{"formula": "Si", "case": "substitutional Cd dopant (Cd_{Si}), charge 0, spin 1, about C3v symmetry, nucleus: Cd with 4 Si at 2.47 to 2.58 Å, part of the defect, 2.57 Å from the atom with the most spin", "xc": "r²SCAN on HSE06 geometries", "remark": "the ground state is unsure", "net spin on the atom (in its Voronoi cell) [electrons]": 0.216}